Within PBEsol, a sheet of Sn2S2TeSe (remark: doubtful: the cell and its end members may not have kept one structure) is found to have an enthalpy of mixing from the two-dimensional end members SnSSe and SnSTe of the same structure type of 4.177 meV per atom.
A sheet of Sn4S4Te3Se was studied in LDA (remark: doubtful: it includes the strain energy of another functional's geometry), where its enthalpy of mixing from the two-dimensional end members SnSSe and SnSTe of the same structure type equals 4.053 meV per atom.